First-principles data

In the lab, unstrained WO3 (γ, monoclinic I) shows a band gap of 2.6 eV (298 K). With DFT-HSE06, we obtain for tetragonal tungsten trioxide (P4/ncc) ([100] axis strained uniaxially by +1.2%) a theoretical VBM–CBM gap of 1.69 eV.